Simulation summary

Pb2MgMoO6 (I4/m) by PBEsol -> V/N 12 Å³ per atom